First-principles data

Crystal	Symmetry	Case	Theory	Remark	E_surf [J m-2]
SrGaGe	P63/mmc	(10-14) surface	r2SCAN meta-GGA	-	0.6
Hf5Sn3B	P63/mcm	(21-30) surface	r2SCAN meta-GGA	-	1.6
LaIr2Al2 (104)	P4/nmm, tetragonal	-	r2SCAN meta-GGA	-	1.7
SrS	Pm-3m	(211) surface	r2SCAN meta-GGA	-	0.5
Sc2Zr5O13 (0001)	R3, rhombohedral	-	r2SCAN meta-GGA	-	1.1
LuCuO2 (21-30)	P6_3/mmc, hexagonal	-	r2SCAN meta-GGA	-	1.1
Sr4BiO7 (10-3)	P2_1, monoclinic	-	r2SCAN meta-GGA	-	0.8
hexagonal Mn3Ge	P63/mmc	(0001) surface	r2SCAN meta-GGA	-	1.3
Si2BP (100)	I-42d, tetragonal	-	r2SCAN meta-GGA	-	1.7
La2Si3O9 (11-20)	P6_3/m, hexagonal	-	r2SCAN meta-GGA	-	1.1
LaAgZnAs2 (20-1)	P2/m, monoclinic	-	r2SCAN+rVV10	-	0.7
TiCrAs2 (011)	Pmma, orthorhombic	-	r2SCAN meta-GGA	-	1.1
ErRhIn (11-21)	P-62m, hexagonal	-	r2SCAN meta-GGA	-	1.2
CsAs2Te4 (011)	P-1, triclinic	-	r2SCAN+rVV10	-	0.2
Sm6SbO12 (21-31)	R-3, rhombohedral	-	r2SCAN meta-GGA	-	0.9
In2Te2S (110)	Cc, monoclinic	-	r2SCAN+rVV10	may be polar	0.5